DFT results

Crystal & Symmetry & System & Method & Remark & Result & observed \\
\hline
Al₂Bi₂As₃Br₃ & - & freestanding sheet & optB88-vdW & doubtful & EA 4.52 eV & - \\
TaNa₃Sb₂O₉ & P3̄m1 & - & MACE-MPA-0+D3(BJ) (machine-learned potential) & - & mean atomic volume 12.3 A^3/atom & - \\
C & R3̄m & +2% biaxial strain in the (0001) plane, other dimensions held & DFT-LDA & without LO-TO splitting & highest optical phonon frequency at Γ 1494 cm-1 & unstrained C (diamond, Fd-3m): highest zone-centre phonon 1332 cm⁻¹ (single crystal, Raman) \\
CuSiP₂ & I4̄2d & +2.4% biaxial strain in the (001) plane & DFT-LDA & - & calculated Eg 0.00 eV & - \\